| crystal | symmetry | functional | magnetic moment [μB/atom] |
|---|---|---|---|
| LiGaMo2O8 | P-1 | r²SCAN | 0.00 |
| Ti₅CN₄ | R3̄m, rhombohedral | optB86b-vdW | 0.00 |
| HfTaAlC | P63mc | r²SCAN | 0.00 |
| Lu₂SnO₅ | Cmcm, orthorhombic | r2SCAN+rVV10 | 0.00 |
| Lu₃Pt₂Ga₉ | Imm2, orthorhombic | r²SCAN | 0.00 |
| MnFeSi2 | P21 | r²SCAN | 0.79 |
| Sc₃Rh₄ | R3̄, rhombohedral | r2SCAN+rVV10 | 0.00 |
| La2Rh | Pnma | r²SCAN | 0.00 |
| Cu₂CdSiTe₂S₂ | Fmm2, orthorhombic | HSE06 | 0.00 |
| Sc₆TeSe₂ | P2₁/c, monoclinic | r²SCAN | 0.00 |
| Sr2Cu2In | Immm | r²SCAN | 0.00 |
| CdBiAs | P1 | r2SCAN+rVV10 | 0.00 |
| BaCu₂GeS₄ | P3₁21, trigonal | r²SCAN | 0.00 |
| YbCuW2O8 | P2/c | HSE06 | 0.00 |
| Zr₈C₃N₄ | R3̄m, rhombohedral | r²SCAN | 0.00 |
| NbV3O8 | Pmma | r2SCAN+U | 0.33 |